With r2SCAN, we obtain for the marcasite-type CoSe2(010) surface (17.2 Å thick film) a surface energy of 0.4 J/m². With PBEsol, we obtain for the hexagonal Hf3IrAu2Al3(10-10) surface in P-62m, #189 (5.8 Å thick film) a surface energy of 2.1 J/m². Calculations on the trigonal AgMnSe2(10-10) surface in P-3m1, #164 (13.0 Å thick film) with r2SCAN yield a surface energy of 0.4 J/m². Calculations on the cubic Mn2FeGa(110) surface in Fm-3m, #225 (4.1 Å thick film) with PBEsol yield a surface energy of 2.3 J/m². Calculations on the orthorhombic K2PdS2(100) surface in Pbam, #55 (6.8 Å thick film) with PET-OMAD-S (machine-learned potential) yield a surface energy of 0.2 J/m². Calculations on the rhombohedral LiMgH3(11-20) surface in R-3, #148 (7.4 Å thick film) with vdW-DF-cx (remark: doubtful: it includes the strain energy of another functional's geometry) yield a surface energy of 0.7 J/m². With LDA, we obtain for the monoclinic Mg8In3(100) surface in C2/m, #12 (9.6 Å thick film) (remark: doubtful: it includes the strain energy of another functional's geometry) a surface energy of 0.9 J/m². Calculations on the monoclinic Ir2O2F3(110) surface in C2/c, #15 (8.7 Å thick film) with PBEsol yield a surface energy of 1.6 J/m². Calculations on the tetragonal MgSc2Fe(110) surface in P4/mmm, #123 (6.6 Å thick film) with HSEsol (remark: doubtful: it includes the strain energy of another functional's geometry) yield a surface energy of 1.8 J/m². With r²SCAN+SOC, we obtain for the (11-20) surface of Zr2TaMoC4 in R3m (8.0 Å film) (remark: doubtful: it includes the strain energy of another functional's geometry) a surface energy of 3.0 J/m². Calculations on the rhombohedral ZrInSeS(11-20) surface in R3m, #160 (3.6 Å thick film) with r2SCAN yield a surface energy of 0.5 J/m². With vdW-DF-C09, we obtain for the orthorhombic Mg5VRh6(010) surface in Cmmm, #65 (12.9 Å thick film) (remark: doubtful: it includes the strain energy of another functional's geometry) a surface energy of 1.8 J/m². With SCAN+rVV10, we obtain for the tetragonal Mg3BN3(110) surface in P4/mmm, #123 (10.9 Å thick film) (remark: doubtful: it includes the strain energy of another functional's geometry) a surface energy of 1.0 J/m². Calculations on the hexagonal Mg5Zn(11-20) surface in P-6m2, #187 (4.7 Å thick film) with PBEsol yield a surface energy of 0.8 J/m². With HISS, we obtain for the monoclinic TlInF3(010) surface in C2/m, #12 (6.5 Å thick film) (remark: doubtful: it includes the strain energy of another functional's geometry) a surface energy of 0.3 J/m². With r2SCAN, we obtain for the orthorhombic TiTaMo2(001) surface in Cmcm, #63 (6.7 Å thick film) a surface energy of 2.6 J/m². With PBEsol, we obtain for the (010) surface of BaAuSbSe3 in P21/m (6.1 Å film) a surface energy of 0.5 J/m². With HSE06, we obtain for the tetragonal MgNi2Si2(100) surface in I4/mmm, #139 (9.5 Å thick film) (remark: doubtful: it includes the strain energy of another functional's geometry) a surface energy of 1.4 J/m². Calculations on the (0001) surface of TiMo4 in R-3m (9.1 Å film) with PET-OMAD-S (machine-learned potential) yield a surface energy of 3.0 J/m². With r2SCAN, we obtain for the hexagonal CaAuAs(11-20) surface in P-6m2, #187 (6.5 Å thick film) a surface energy of 0.8 J/m². With r²SCAN+SOC, we obtain for the (11-20) surface of PtB in P-3m1 (7.7 Å film) (remark: doubtful: it includes the strain energy of another functional's geometry) a surface energy of 1.9 J/m². Calculations on the orthorhombic Au6Cu5(001) surface in Immm, #71 (17.8 Å thick film) with PBEsol yield a surface energy of 1.4 J/m². With HSE06, we obtain for the (11-20) surface of Sr2SbBr in R-3m (9.5 Å film) a surface energy of 0.5 J/m². Calculations on the orthorhombic Mg3LaY2Ir3(010) surface in Amm2, #38 (18.8 Å thick film) with HSE12 (remark: doubtful: it includes the strain energy of another functional's geometry) yield a surface energy of 1.3 J/m².